r2SCAN+rVV10 gives monoclinic AlY<sub>6</sub>S<sub>3</sub> (space group No. 11) an aluminum electric field gradient (V<sub>zz</sub>) of 1.56 ×10²¹ V/m², an EFG asymmetry parameter η at the Al site of 0.93, a magnitude of e²qQ/h at the Al site of 5.53 MHz and a highest nuclear quadrupole resonance frequency of aluminum of 1.48 MHz.
r²SCAN predicts that NiPt3 (space group R-3m) has a nickel electric field gradient (V<sub>zz</sub>) of -1.37 ×10²¹ V/m², an EFG asymmetry parameter η at the Ni site of 0.00, a magnitude of e²qQ/h at the Ni site of 5.38 MHz and a highest nuclear quadrupole resonance frequency of nickel of 2.69 MHz.
r²SCAN gives rhombohedral In<sub>2</sub>AgMgSc<sub>4</sub> (space group No. 166) a magnesium electric field gradient (V<sub>zz</sub>) of -0.35 ×10²¹ V/m², an EFG asymmetry parameter η at the Mg site of 0.00, a magnitude of e²qQ/h at the Mg site of 1.69 MHz, a highest nuclear quadrupole resonance frequency of magnesium of 0.507 MHz, a silver electric field gradient (V<sub>zz</sub>) of 2.73 ×10²¹ V/m² and an EFG asymmetry parameter η at the Ag site of 0.00.
r²SCAN predicts that CaRuN3 (space group P2/m) has a calcium electric field gradient (V<sub>zz</sub>) of 1.06 ×10²¹ V/m², an EFG asymmetry parameter η at the Ca site of 0.22, a magnitude of e²qQ/h at the Ca site of 1.05 MHz, a highest nuclear quadrupole resonance frequency of calcium of 0.223 MHz, a ruthenium electric field gradient (V<sub>zz</sub>) of -9.57 ×10²¹ V/m² and an EFG asymmetry parameter η at the Ru site of 0.32.
r2SCAN+rVV10 gives rhombohedral NpK<sub>2</sub>I<sub>6</sub> (space group No. 148) a potassium electric field gradient (V<sub>zz</sub>) of 0.69 ×10²¹ V/m², an EFG asymmetry parameter η at the K site of 0.00, a magnitude of e²qQ/h at the K site of 1.01 MHz, a highest nuclear quadrupole resonance frequency of potassium of 0.505 MHz, an iodine electric field gradient (V<sub>zz</sub>) of 13.1 ×10²¹ V/m² and an EFG asymmetry parameter η at the I site of 0.12.
r²SCAN gives Ti6AuIn (space group Pm-3) a titanium electric field gradient (V<sub>zz</sub>) of 2.72 ×10²¹ V/m², an EFG asymmetry parameter η at the Ti site of 0.80, a magnitude of e²qQ/h at the Ti site of 16.2 MHz, a highest nuclear quadrupole resonance frequency of titanium of 3.24 MHz, an indium electric field gradient (V<sub>zz</sub>) of -0.11 ×10²¹ V/m² and an EFG asymmetry parameter η at the In site of 0.67.
r²SCAN predicts that orthorhombic Pt<sub>4</sub>PdCo<sub>3</sub> (space group No. 65) has a palladium electric field gradient (V<sub>zz</sub>) of -2.50 ×10²¹ V/m², an EFG asymmetry parameter η at the Pd site of 0.53, a magnitude of e²qQ/h at the Pd site of 39.8 MHz and a highest nuclear quadrupole resonance frequency of palladium of 11.4 MHz.
r2SCAN+U gives Ta3Mo(PO4)6 (space group R3) a molybdenum electric field gradient (V<sub>zz</sub>) of 0.46 ×10²¹ V/m², an EFG asymmetry parameter η at the Mo site of 0.00, a magnitude of e²qQ/h at the Mo site of 0.244 MHz and a highest nuclear quadrupole resonance frequency of molybdenum of 0.073 MHz.
r²SCAN gives monoclinic PdP<sub>2</sub> (space group No. 15) a phosphorus electric field gradient (V<sub>zz</sub>) of -6.35 ×10²¹ V/m² and an EFG asymmetry parameter η at the P site of 0.65.
r²SCAN predicts that hexagonal Al<sub>3</sub>PtNi<sub>2</sub>Zr<sub>3</sub> (space group No. 189) has a zirconium electric field gradient (V<sub>zz</sub>) of -3.58 ×10²¹ V/m², an EFG asymmetry parameter η at the Zr site of 0.95, a magnitude of e²qQ/h at the Zr site of 15.2 MHz, a highest nuclear quadrupole resonance frequency of zirconium of 4.07 MHz, a nickel electric field gradient (V<sub>zz</sub>) of 2.38 ×10²¹ V/m² and an EFG asymmetry parameter η at the Ni site of 0.00.
r2SCAN+rVV10 gives tetragonal ordered Cs<sub>0.5</sub>Na<sub>0.5</sub>Br (space group No. 129) a cesium electric field gradient (V<sub>zz</sub>) of 0.25 ×10²¹ V/m², an EFG asymmetry parameter η at the Cs site of 0.00, a magnitude of e²qQ/h at the Cs site of 0.021 MHz, a highest nuclear quadrupole resonance frequency of cesium of 0.004 MHz, a sodium electric field gradient (V<sub>zz</sub>) of 0.031 ×10²¹ V/m² and an EFG asymmetry parameter η at the Na site of 0.00.
r²SCAN predicts that Sc2Hf2Sn2N (space group I4/mmm) has a scandium electric field gradient (V<sub>zz</sub>) of -3.29 ×10²¹ V/m², an EFG asymmetry parameter η at the Sc site of 0.00, a magnitude of e²qQ/h at the Sc site of 17.5 MHz, a highest nuclear quadrupole resonance frequency of scandium of 3.75 MHz, a hafnium electric field gradient (V<sub>zz</sub>) of -42.6 ×10²¹ V/m² and an EFG asymmetry parameter η at the Hf site of 0.10.
r²SCAN gives orthorhombic SnZn<sub>2</sub>La<sub>2</sub> (space group No. 65) a lanthanum electric field gradient (V<sub>zz</sub>) of 15.5 ×10²¹ V/m², an EFG asymmetry parameter η at the La site of 0.08, a magnitude of e²qQ/h at the La site of 77.2 MHz, a highest nuclear quadrupole resonance frequency of lanthanum of 16.5 MHz, a zinc electric field gradient (V<sub>zz</sub>) of -3.75 ×10²¹ V/m² and an EFG asymmetry parameter η at the Zn site of 0.81.
r²SCAN gives orthorhombic Zn<sub>5</sub>Ba<sub>2</sub>Ge (space group No. 63) a germanium electric field gradient (V<sub>zz</sub>) of -5.49 ×10²¹ V/m², an EFG asymmetry parameter η at the Ge site of 0.26, a magnitude of e²qQ/h at the Ge site of 26.0 MHz and a highest nuclear quadrupole resonance frequency of germanium of 4.32 MHz.
r²SCAN predicts that Pd5SbSe (space group P4/mmm) has an antimony electric field gradient (V<sub>zz</sub>) of -2.26 ×10²¹ V/m², an EFG asymmetry parameter η at the Sb site of 0.00, a magnitude of e²qQ/h at the Sb site of 29.7 MHz, a highest nuclear quadrupole resonance frequency of antimony of 8.91 MHz, a selenium electric field gradient (V<sub>zz</sub>) of 9.02 ×10²¹ V/m² and an EFG asymmetry parameter η at the Se site of 0.00.
r2SCAN+rVV10 predicts that monoclinic YbKAsS<sub>4</sub> (space group No. 11) has a potassium electric field gradient (V<sub>zz</sub>) of 0.97 ×10²¹ V/m², an EFG asymmetry parameter η at the K site of 0.04, a magnitude of e²qQ/h at the K site of 1.41 MHz, a highest nuclear quadrupole resonance frequency of potassium of 0.705 MHz, an arsenic electric field gradient (V<sub>zz</sub>) of -0.72 ×10²¹ V/m² and an EFG asymmetry parameter η at the As site of 0.06.
r²SCAN predicts that hexagonal Ti<sub>4</sub>C<sub>3</sub>S (space group No. 194) has a sulfur electric field gradient (V<sub>zz</sub>) of 2.83 ×10²¹ V/m², an EFG asymmetry parameter η at the S site of 0.00, a magnitude of e²qQ/h at the S site of 4.74 MHz and a highest nuclear quadrupole resonance frequency of sulfur of 2.37 MHz.
r²SCAN predicts that orthorhombic PdHf<sub>2</sub>Si<sub>2</sub> (space group No. 71) has a hafnium electric field gradient (V<sub>zz</sub>) of -6.47 ×10²¹ V/m², an EFG asymmetry parameter η at the Hf site of 0.02, a magnitude of e²qQ/h at the Hf site of 527 MHz, a highest nuclear quadrupole resonance frequency of hafnium of 113 MHz, a palladium electric field gradient (V<sub>zz</sub>) of -5.53 ×10²¹ V/m² and an EFG asymmetry parameter η at the Pd site of 0.29.
r²SCAN predicts that Hf2ZrN (space group Pnna) has a hafnium electric field gradient (V<sub>zz</sub>) of 16.3 ×10²¹ V/m², an EFG asymmetry parameter η at the Hf site of 0.16, a magnitude of e²qQ/h at the Hf site of 1332 MHz, a highest nuclear quadrupole resonance frequency of hafnium of 285 MHz, a zirconium electric field gradient (V<sub>zz</sub>) of -8.98 ×10²¹ V/m² and an EFG asymmetry parameter η at the Zr site of 0.60.
r2SCAN+rVV10 gives monoclinic TlCsCl<sub>4</sub> (space group No. 14) a cesium electric field gradient (V<sub>zz</sub>) of 1.84 ×10²¹ V/m², an EFG asymmetry parameter η at the Cs site of 0.96, a magnitude of e²qQ/h at the Cs site of 0.153 MHz, a highest nuclear quadrupole resonance frequency of cesium of 0.029 MHz, a thallium electric field gradient (V<sub>zz</sub>) of -11.2 ×10²¹ V/m² and an EFG asymmetry parameter η at the Tl site of 0.28.
r2SCAN+U predicts that Fe2PaVO8 (space group I-4m2) has a vanadium electric field gradient (V<sub>zz</sub>) of 11.3 ×10²¹ V/m², an EFG asymmetry parameter η at the V site of 0.00, a magnitude of e²qQ/h at the V site of 14.3 MHz and a highest nuclear quadrupole resonance frequency of vanadium of 3.05 MHz.
r²SCAN gives tetragonal MnTiY<sub>2</sub>Si<sub>2</sub> (space group No. 115) a manganese electric field gradient (V<sub>zz</sub>) of 2.18 ×10²¹ V/m², an EFG asymmetry parameter η at the Mn site of 0.00, a magnitude of e²qQ/h at the Mn site of 17.4 MHz, a highest nuclear quadrupole resonance frequency of manganese of 5.21 MHz, a silicon electric field gradient (V<sub>zz</sub>) of -1.68 ×10²¹ V/m² and an EFG asymmetry parameter η at the Si site of 0.17.
r²SCAN predicts that monoclinic RbPHS<sub>3</sub> (space group No. 12) has a rubidium electric field gradient (V<sub>zz</sub>) of 1.55 ×10²¹ V/m², an EFG asymmetry parameter η at the Rb site of 0.10, a magnitude of e²qQ/h at the Rb site of 4.99 MHz, a highest nuclear quadrupole resonance frequency of rubidium of 2.50 MHz, a phosphorus electric field gradient (V<sub>zz</sub>) of -1.79 ×10²¹ V/m² and an EFG asymmetry parameter η at the P site of 0.75.
r²SCAN predicts that hexagonal AgNi<sub>3</sub>CaB (space group No. 191) has a boron electric field gradient (V<sub>zz</sub>) of -0.49 ×10²¹ V/m², an EFG asymmetry parameter η at the B site of 0.00, a magnitude of e²qQ/h at the B site of 0.477 MHz and a highest nuclear quadrupole resonance frequency of boron of 0.239 MHz.
r²SCAN predicts that hexagonal Ca<sub>5</sub>As<sub>3</sub>H (space group No. 193) has an arsenic electric field gradient (V<sub>zz</sub>) of 3.68 ×10²¹ V/m², an EFG asymmetry parameter η at the As site of 0.96, a magnitude of e²qQ/h at the As site of 27.6 MHz, a highest nuclear quadrupole resonance frequency of arsenic of 15.8 MHz, a hydrogen electric field gradient (V<sub>zz</sub>) of 0.054 ×10²¹ V/m² and an EFG asymmetry parameter η at the H site of 0.00.
r²SCAN predicts that cubic Hg<sub>3</sub>SrNa<sub>4</sub>F<sub>12</sub> (space group No. 204) has a sodium electric field gradient (V<sub>zz</sub>) of -0.52 ×10²¹ V/m², an EFG asymmetry parameter η at the Na site of 0.00, a magnitude of e²qQ/h at the Na site of 1.31 MHz, a highest nuclear quadrupole resonance frequency of sodium of 0.655 MHz, a strontium electric field gradient (V<sub>zz</sub>) of 0.00 ×10²¹ V/m² and a fluorine electric field gradient (V<sub>zz</sub>) of 8.50 ×10²¹ V/m².
r²SCAN predicts that tetragonal BiIn<sub>2</sub>Y<sub>5</sub> (space group No. 140) has an indium electric field gradient (V<sub>zz</sub>) of 9.68 ×10²¹ V/m², an EFG asymmetry parameter η at the In site of 0.83, a magnitude of e²qQ/h at the In site of 181 MHz, a highest nuclear quadrupole resonance frequency of indium of 28.4 MHz, a bismuth electric field gradient (V<sub>zz</sub>) of 2.28 ×10²¹ V/m² and an EFG asymmetry parameter η at the Bi site of 0.00.
r²SCAN predicts that orthorhombic SnCuLa<sub>2</sub>S<sub>5</sub> (space group No. 36) has a copper electric field gradient (V<sub>zz</sub>) of 6.34 ×10²¹ V/m², an EFG asymmetry parameter η at the Cu site of 0.31, a magnitude of e²qQ/h at the Cu site of 33.7 MHz, a highest nuclear quadrupole resonance frequency of copper of 17.1 MHz, a tin electric field gradient (V<sub>zz</sub>) of -3.37 ×10²¹ V/m² and an EFG asymmetry parameter η at the Sn site of 0.12.
r²SCAN gives tetragonal PdCoV<sub>2</sub> (space group No. 123) a vanadium electric field gradient (V<sub>zz</sub>) of 2.31 ×10²¹ V/m², an EFG asymmetry parameter η at the V site of 0.02, a magnitude of e²qQ/h at the V site of 2.90 MHz, a highest nuclear quadrupole resonance frequency of vanadium of 0.621 MHz, a cobalt electric field gradient (V<sub>zz</sub>) of -1.46 ×10²¹ V/m² and an EFG asymmetry parameter η at the Co site of 0.99.
r²SCAN gives monoclinic CdCu<sub>2</sub>Pr<sub>2</sub> (space group No. 12) a copper electric field gradient (V<sub>zz</sub>) of 5.34 ×10²¹ V/m², an EFG asymmetry parameter η at the Cu site of 0.16, a magnitude of e²qQ/h at the Cu site of 28.4 MHz, a highest nuclear quadrupole resonance frequency of copper of 14.3 MHz, a cadmium electric field gradient (V<sub>zz</sub>) of -7.87 ×10²¹ V/m² and an EFG asymmetry parameter η at the Cd site of 0.69.
r²SCAN gives orthorhombic AuZr<sub>2</sub>O (space group No. 63) an oxygen electric field gradient (V<sub>zz</sub>) of 1.80 ×10²¹ V/m², an EFG asymmetry parameter η at the O site of 0.34, a magnitude of e²qQ/h at the O site of 1.12 MHz and a highest nuclear quadrupole resonance frequency of oxygen of 0.328 MHz.
r²SCAN gives trigonal MoAgTeO<sub>6</sub> (space group No. 163) a tellurium electric field gradient (V<sub>zz</sub>) of 3.09 ×10²¹ V/m², an EFG asymmetry parameter η at the Te site of 0.64, an oxygen electric field gradient (V<sub>zz</sub>) of 8.11 ×10²¹ V/m², an EFG asymmetry parameter η at the O site of 0.69, a magnitude of e²qQ/h at the O site of 5.02 MHz and a highest nuclear quadrupole resonance frequency of oxygen of 1.40 MHz.